formula; space group; functional; result
Ni2YSi2; I4/mmm; r2SCAN meta-GGA; "lowest plasma frequency of any direction 4.62 eV; highest plasma frequency of any direction 5.86 eV; root-mean-square Fermi velocity 4.88 10⁵ m/s; resistivity times mean free path 10.4 10⁻¹⁶ Ω m²; resistivity times mean free path, along the best axis 8.5 10⁻¹⁶ Ω m²; resistivity times mean free path, along the worst axis 11.7 10⁻¹⁶ Ω m²"
ZnLa2Sb4; P-4m2; DFT (PBE); "lowest plasma frequency of any direction 1.93 eV; highest plasma frequency of any direction 5.18 eV; root-mean-square Fermi velocity 7.63 10⁵ m/s; resistivity times mean free path 22.6 10⁻¹⁶ Ω m²; resistivity times mean free path, along the best axis 17.1 10⁻¹⁶ Ω m²; resistivity times mean free path, along the worst axis 62.1 10⁻¹⁶ Ω m²"
Li2IrPt; P-6m2; r2SCAN meta-GGA; "lowest plasma frequency of any direction 0.86 eV; highest plasma frequency of any direction 8.47 eV; root-mean-square Fermi velocity 7.14 10⁵ m/s; resistivity times mean free path, along the worst axis 251.4 10⁻¹⁶ Ω m²"
IrNiLuB; C2; DFT (PBE); "lowest plasma frequency of any direction 1.88 eV; highest plasma frequency of any direction 2.65 eV; root-mean-square Fermi velocity 2.09 10⁵ m/s; resistivity times mean free path 23.4 10⁻¹⁶ Ω m²; resistivity times mean free path, along the best axis 17.7 10⁻¹⁶ Ω m²; resistivity times mean free path, along the worst axis 29.2 10⁻¹⁶ Ω m²"
V4ScC5; R-3m; DFT (PBEsol); "lowest plasma frequency of any direction 3.37 eV; highest plasma frequency of any direction 4.03 eV; root-mean-square Fermi velocity 3.46 10⁵ m/s; resistivity times mean free path 12.4 10⁻¹⁶ Ω m²; resistivity times mean free path, along the best axis 11.3 10⁻¹⁶ Ω m²; resistivity times mean free path, along the worst axis 15.2 10⁻¹⁶ Ω m²"
CoNbP; Pnma; DFT (PBEsol); "lowest plasma frequency of any direction 2.43 eV; highest plasma frequency of any direction 2.69 eV; root-mean-square Fermi velocity 2.06 10⁵ m/s; resistivity times mean free path 16.7 10⁻¹⁶ Ω m²; resistivity times mean free path, along the best axis 15.1 10⁻¹⁶ Ω m²; resistivity times mean free path, along the worst axis 19.2 10⁻¹⁶ Ω m²"
Hf2CS MAX phase; P63/mmc; r2SCAN meta-GGA; "lowest plasma frequency of any direction 2.76 eV; highest plasma frequency of any direction 3.69 eV; root-mean-square Fermi velocity 6.78 10⁵ m/s; resistivity times mean free path 30.5 10⁻¹⁶ Ω m²; resistivity times mean free path, along the best axis 26.0 10⁻¹⁶ Ω m²; resistivity times mean free path, along the worst axis 46.5 10⁻¹⁶ Ω m²"
Hf2GeSiTe2; P-4m2; r2SCAN+rVV10; "lowest plasma frequency of any direction 1.24 eV; highest plasma frequency of any direction 4.31 eV; root-mean-square Fermi velocity 7.60 10⁵ m/s; resistivity times mean free path 30.7 10⁻¹⁶ Ω m²; resistivity times mean free path, along the best axis 21.9 10⁻¹⁶ Ω m²; resistivity times mean free path, along the worst axis 158.1 10⁻¹⁶ Ω m²"
BeCuScP2; P3m1; r2SCAN meta-GGA; "lowest plasma frequency of any direction 0.90 eV; highest plasma frequency of any direction 0.91 eV; root-mean-square Fermi velocity 2.95 10⁵ m/s; resistivity times mean free path 185.1 10⁻¹⁶ Ω m²; resistivity times mean free path, along the best axis 180.6 10⁻¹⁶ Ω m²; resistivity times mean free path, along the worst axis 187.4 10⁻¹⁶ Ω m²"
Lu2Ir2Al; Immm; DFT (PBEsol); "lowest plasma frequency of any direction 2.84 eV; highest plasma frequency of any direction 5.18 eV; root-mean-square Fermi velocity 5.00 10⁵ m/s; resistivity times mean free path 18.2 10⁻¹⁶ Ω m²; resistivity times mean free path, along the best axis 11.0 10⁻¹⁶ Ω m²; resistivity times mean free path, along the worst axis 28.1 10⁻¹⁶ Ω m²"
CaBe2Ge2-type Ni2NdAs2; -; r2SCAN meta-GGA; "lowest plasma frequency of any direction 3.08 eV; highest plasma frequency of any direction 4.25 eV; root-mean-square Fermi velocity 5.39 10⁵ m/s; resistivity times mean free path 18.4 10⁻¹⁶ Ω m²; resistivity times mean free path, along the best axis 15.1 10⁻¹⁶ Ω m²; resistivity times mean free path, along the worst axis 32.5 10⁻¹⁶ Ω m²"
Sc2Y3Ge3; P6_3/mcm; DFT (PBE); "lowest plasma frequency of any direction 1.59 eV; highest plasma frequency of any direction 1.81 eV; root-mean-square Fermi velocity 1.97 10⁵ m/s; resistivity times mean free path 38.3 10⁻¹⁶ Ω m²; resistivity times mean free path, along the best axis 29.4 10⁻¹⁶ Ω m²; resistivity times mean free path, along the worst axis 45.2 10⁻¹⁶ Ω m²"
Y2CI; P6_3/mmc; DFT (PBE); "lowest plasma frequency of any direction 1.52 eV; highest plasma frequency of any direction 3.27 eV; root-mean-square Fermi velocity 3.39 10⁵ m/s; resistivity times mean free path 22.2 10⁻¹⁶ Ω m²; resistivity times mean free path, along the best axis 16.6 10⁻¹⁶ Ω m²; resistivity times mean free path, along the worst axis 67.8 10⁻¹⁶ Ω m²"
TaW2C; I4/mmm; r2SCAN meta-GGA; "lowest plasma frequency of any direction 6.89 eV; highest plasma frequency of any direction 7.37 eV; root-mean-square Fermi velocity 9.02 10⁵ m/s; resistivity times mean free path 9.1 10⁻¹⁶ Ω m²; resistivity times mean free path, along the best axis 8.1 10⁻¹⁶ Ω m²; resistivity times mean free path, along the worst axis 9.7 10⁻¹⁶ Ω m²"
Au2Ba2SiAs; P-6m2; r2SCAN meta-GGA; "lowest plasma frequency of any direction 0.33 eV; highest plasma frequency of any direction 3.86 eV; root-mean-square Fermi velocity 4.30 10⁵ m/s; resistivity times mean free path 29.1 10⁻¹⁶ Ω m²; resistivity times mean free path, along the best axis 19.7 10⁻¹⁶ Ω m²; resistivity times mean free path, along the worst axis 620.6 10⁻¹⁶ Ω m²"
Ba3NTe; P63/mmc; DFT (PBE); "lowest plasma frequency of any direction 2.59 eV; highest plasma frequency of any direction 2.68 eV; root-mean-square Fermi velocity 3.27 10⁵ m/s; resistivity times mean free path 24.5 10⁻¹⁶ Ω m²; resistivity times mean free path, along the best axis 23.1 10⁻¹⁶ Ω m²; resistivity times mean free path, along the worst axis 25.3 10⁻¹⁶ Ω m²"
Pa14Ni8Cu42Al; P-6; r2SCAN meta-GGA; "lowest plasma frequency of any direction 0.93 eV; highest plasma frequency of any direction 1.10 eV; resistivity times mean free path 50.8 10⁻¹⁶ Ω m²; resistivity times mean free path, along the best axis 40.8 10⁻¹⁶ Ω m²; resistivity times mean free path, along the worst axis 57.9 10⁻¹⁶ Ω m²; root-mean-square Fermi velocity 0.93 10⁵ m/s"
InCu2Y2; P4/mbm; r2SCAN meta-GGA; "lowest plasma frequency of any direction 3.27 eV; highest plasma frequency of any direction 4.97 eV; root-mean-square Fermi velocity 3.84 10⁵ m/s; resistivity times mean free path 13.4 10⁻¹⁶ Ω m²; resistivity times mean free path, along the best axis 9.2 10⁻¹⁶ Ω m²; resistivity times mean free path, along the worst axis 17.4 10⁻¹⁶ Ω m²"
Sn6CdBa4; P-6m2; DFT (PBE); "lowest plasma frequency of any direction 0.96 eV; highest plasma frequency of any direction 2.55 eV; root-mean-square Fermi velocity 2.67 10⁵ m/s; resistivity times mean free path 53.2 10⁻¹⁶ Ω m²; resistivity times mean free path, along the best axis 24.2 10⁻¹⁶ Ω m²; resistivity times mean free path, along the worst axis 133.1 10⁻¹⁶ Ω m²"
Ta2CAs; P6_3/mmc; r2SCAN meta-GGA; "lowest plasma frequency of any direction 5.23 eV; highest plasma frequency of any direction 6.07 eV; root-mean-square Fermi velocity 7.73 10⁵ m/s; resistivity times mean free path 12.8 10⁻¹⁶ Ω m²; resistivity times mean free path, along the best axis 11.2 10⁻¹⁶ Ω m²; resistivity times mean free path, along the worst axis 13.7 10⁻¹⁶ Ω m²"
PdTh2; I4/mcm; r2SCAN meta-GGA; "lowest plasma frequency of any direction 3.76 eV; highest plasma frequency of any direction 3.82 eV; root-mean-square Fermi velocity 3.91 10⁵ m/s; resistivity times mean free path 14.4 10⁻¹⁶ Ω m²; resistivity times mean free path, along the best axis 14.2 10⁻¹⁶ Ω m²; resistivity times mean free path, along the worst axis 14.6 10⁻¹⁶ Ω m²"
Pt3C2O2; P-31m; r2SCAN+rVV10; "lowest plasma frequency of any direction 0.11 eV; highest plasma frequency of any direction 6.23 eV; root-mean-square Fermi velocity 7.94 10⁵ m/s; resistivity times mean free path 15.3 10⁻¹⁶ Ω m²; resistivity times mean free path, along the best axis 10.2 10⁻¹⁶ Ω m²; spin polarisation of the current, negative for the minority spin 0.0 %"
PtLi2H2; Immm; r2SCAN meta-GGA; "lowest plasma frequency of any direction 0.99 eV; highest plasma frequency of any direction 5.85 eV; root-mean-square Fermi velocity 10.80 10⁵ m/s; resistivity times mean free path 28.2 10⁻¹⁶ Ω m²; resistivity times mean free path, along the best axis 16.5 10⁻¹⁶ Ω m²; resistivity times mean free path, along the worst axis 524.6 10⁻¹⁶ Ω m²"
Zr4RhPd; I422; r2SCAN meta-GGA; "lowest plasma frequency of any direction 3.09 eV; highest plasma frequency of any direction 3.25 eV; root-mean-square Fermi velocity 2.61 10⁵ m/s; resistivity times mean free path 14.1 10⁻¹⁶ Ω m²; resistivity times mean free path, along the best axis 14.0 10⁻¹⁶ Ω m²; resistivity times mean free path, along the worst axis 14.3 10⁻¹⁶ Ω m²"